Computed values

| crystal | symmetry | case | theory | remark | result |
|---|---|---|---|---|---|
| MgLaYAl | F$\bar{4}$3m, no. 216 | - | DFT-r2SCAN | - | lattice parameter a 7.567 Å; D$_{calc}$ 4.278 g cm⁻³; nearest-neighbor distance averaged over all atoms 3.277 Å |
| Au$_4$Mg$_3$ | Immm, no. 71 | - | optB88-vdW | doubtful: it includes the strain energy of another functional's geometry | enthalpy of formation -0.6 eV per atom |
| Mg$_3$Au$_4$Ga | P4/mmm, no. 123 | - | DFT-PBEsol | - | enthalpy of formation -0.5 eV per atom |
| Zn$_2$Hf$_2$GeO$_8$ | C2/m, no. 12 | - | mBJ | doubtful | hole eff. mass (directional harmonic avg.) 2.323 mₑ |
| Zr5Cu3 | P4/mmm | - | DFT-r2SCAN | - | V/N 19 Å^3/atom |
| In$_4$AlP$_3$As$_2$ | Imm2, no. 44 | - | PET-OMAD-S (machine-learned potential) | - | V/N 25 Å^3/atom |
| K$_2$MnGeF$_6$ | R$\bar{3}$, no. 148 | +2% equibiaxial strain in (0001), other strain components zero | DFT-PBEsol | - | net spin moment 0.5 Bohr magnetons per atom |
| BaSr2CaS4 | Cmmm | -3% biaxial strain in the (001) plane, other dimensions held | PBEsol+D3 | - | hole eff. mass (directional harmonic avg.) 0.459 mₑ; strain energy per atom 20.92 meV atom⁻¹; mean in-plane stress (negative in compression) -4.563 GPa |
| Ti$_4$CoNi$_3$ | Cm, no. 8 | Cm-type order, 50% pairs of dissimilar atoms | DFT-HSE06 | - | theoretical energy band gap 0.0 eV |
| La2GeBr2 | P-3m1 | +3.38% shear strain between [1-100] and [11-20] | HLE16 | doubtful | hole eff. mass (directional harmonic avg.) 2.781 mₑ |
| MgAgZn$_2$Se$_4$ | Ama2, no. 40 | - | DFT-r2SCAN | - | θ$_D$ from the mean sound velocity 199.4 K |
| Pd$_3$CuIn$_2$ | P3m1, no. 156 | - | SevenNet-0 (machine-learned potential) | - | enthalpy of formation -0.1 eV per atom |